First-principles data

crystal & case & method & remark & result \\
\hline
t-Hf₀.₂₅Zr₀.₇₅O₂:Sr (P42/nmc) with 6.25% Sr on the cation sublattice and 3.12% charge-compensating V_O on the O sublattice & no applied stress, one SQS realization with cell contents Zr₂₃Hf₇Sr₂O₆₂ & HSE06 & the same calculation in r2SCAN+rVV10 missed its lab check; the tetragonal cell is distorted, and is tetragonal only on average; nearer to cubic than to tetragonal & average clamped static dielectric constant 30.7; lowest principal static κ at fixed strain 26.3; middle principal static relative permittivity at fixed strain 29.6; largest principal low-frequency dielectric constant, clamped (fixed strain) 36.2 \\
Gd–Ti co-doped polar o-phase Hf₀.₅Zr₀.₅O₂ (Pca2_1) with Gd on 6.25% and Ti on 3.12% of cation sites, compensated by vacancies on 1.56% of O sites & no applied stress, one SQS realization with cell contents Zr₁₅Hf₁₄Gd₂TiO₆₃ & PBEsol & - & average clamped static dielectric constant 26.2; static dielectric constant for E ∥ a (long axis), clamped cell 21.9; static relative permittivity εr along the b axis at constant strain 27.3; ε33^S (static, polar axis c) 29.3 \\
(001)-oriented SrTiO₃/LaScO₃ perovskite superlattice & 1/1 period, free-standing, monoclinic Pc, apc ≤ bpc, one domain at 0 K, constant strain & LDA & the same calculation in r2SCAN+rVV10 missed its lab check; the cell is polar, so this may be a frozen ferroelectric's response; omits the quantum motion that keeps real SrTiO3 non-polar & mean static dielectric constant ε0 51.9; static εr normal to the layers 37.5; zero-frequency relative permittivity along a 59.2; b-axis static dielectric constant 59.2; static dielectric tensor component εcc 37.5 \\
halite-structure MgO with 2 Sc plus 2 Li on the Mg sublattice, 16 formula units per cell & lowest-energy arrangement among those sampled, no residual stress, space group C2/m, pseudocubic axes a ≤ b ≤ c, single domain, 0 K, constant-strain conditions & LDA & the same calculation in r2SCAN+rVV10 missed its lab check; r2SCAN+rVV10 misses the rise in permittivity seen in real (Be,Mg)O films & mean static dielectric constant ε0 11.8; zero-frequency relative permittivity along a 11.3; b-axis static dielectric constant 12.0; static dielectric tensor component εcc 12.0 \\
monoclinic P21/c HfO₂ with 18.8% cation-site Eu doping and 4.69% of O sites vacant for charge compensation & no applied stress, one SQS realization with cell contents Hf₂₆Eu₆O₆₁ & HSE06 & - & average clamped static dielectric constant 17.0; lowest principal static κ at fixed strain 15.1; middle principal static relative permittivity at fixed strain 17.4; largest principal low-frequency dielectric constant, clamped (fixed strain) 18.3 \\
polar orthorhombic (Pca21) HfO₂ with Y on 6.25% of the cation sites and Mo on 3.12% of the cation sites & no applied stress, one SQS realization with cell contents Hf₂₉Y₂MoO₆₄ & r2SCAN & - & average clamped static dielectric constant 23.2; static dielectric constant for E ∥ a (long axis), clamped cell 20.0; static relative permittivity εr along the b axis at constant strain 25.6; ε33^S (static, polar axis c) 24.0 \\
perovskite-type CaTiO₃ co-doped on the Ti sublattice with 1 Zn and 2 Ta per 8 formula units & 0 K clamped monodomain response, lowest-energy atomic arrangement found, zero-stress geometry in P1, axes apc ≤ bpc ≤ cpc & LDA & the same calculation in r2SCAN+rVV10 missed its lab check; the cell is polar, so this may be a frozen ferroelectric's response; r2SCAN+rVV10 overestimates undoped CaTiO3's permittivity & mean static dielectric constant ε0 119; zero-frequency relative permittivity along a 132; b-axis static dielectric constant 170; static dielectric tensor component εcc 54.3 \\
P21/c ZrO₂ co-doped with 6.25% Al on the cation sublattice and 3.12% H on the anion sublattice & no applied stress, one SQS realization with cell contents Zr₃₀Al₂O₆₂H₂ & r2SCAN+rVV10 & - & average clamped static dielectric constant 19.1; lowest principal static κ at fixed strain 15.9; middle principal static relative permittivity at fixed strain 19.7; largest principal low-frequency dielectric constant, clamped (fixed strain) 21.6 \\
monoclinic (P21/c) HfO2 with Lu on 6.25% of the cation sites and compensating vacancies on 1.56% of the O sites & clamped to the polar phase's (111) plane at 0% biaxial strain, in its own lowest orientation, one quasi-random Hf30Lu2O63 cell & PBEsol & not checked against measurements; the monoclinic phase is strongly distorted & average clamped static dielectric constant 25.5; εr,⊥ (static, clamped), long axis ~55° and twofold axis ~55° to the film's normal, normal within its acute angle 22.3; tr(ε∞)/3 4.89; lowest principal static κ at fixed strain 16.3; middle principal static relative permittivity at fixed strain 22.9; largest principal low-frequency dielectric constant, clamped (fixed strain) 37.2 \\
(001)-oriented BaTiO₃/BaSnO₃ perovskite superlattice & 3 and 1 cation planes in turn, stress-free, space group Amm2, pseudocubic axes a ≤ b, single domain at 0 K and fixed strain & r2SCAN+rVV10 with PBEsol's Born charges and ε∞ & this method missed its lab check; the cell is polar, so this may be a frozen ferroelectric's response & mean static dielectric constant ε0 33.9; static εr normal to the layers 48.8; zero-frequency relative permittivity along a 26.5; b-axis static dielectric constant 26.5; static dielectric tensor component εcc 48.8 \\
Ruddlesden-Popper phase Sr₄Ti₃O₁₀ with 4 Ba substituted for Sr in a cell of 2 formula units & lowest-energy arrangement among those sampled, no residual stress, space group I4/mmm, a ≤ b on the ideal RP lattice, single domain, 0 K, constant-strain conditions & LDA & the same calculation in r2SCAN+rVV10 missed its lab check; a very soft mode makes the permittivity uncertain along one axis; functionals disagree over twofold along one direction; functionals disagree on whether it's polar & mean static dielectric constant ε0 451; zero-frequency relative permittivity along a 660; b-axis static dielectric constant 660; static dielectric tensor component εcc 41.4 \\
Zn-doped polar orthorhombic Hf₀.₅Zr₀.₅O₂ (Pca2₁) with Zn on 3.12% of cation sites and charge-compensating vacancies on 1.56% of O sites & (111) layer biaxially strained by +2%, one Zr₁₆Hf₁₅ZnO₆₃ quasirandom cell, no configurational averaging & LDA & not checked against measurements & average clamped static dielectric constant 25.7; low-frequency dielectric constant along the growth direction at constant strain 25.1; tr(ε∞)/3 5.28; static dielectric constant for E ∥ a (long axis), clamped cell 21.5; static relative permittivity εr along the b axis at constant strain 27.8; ε33^S (static, polar axis c) 27.7 \\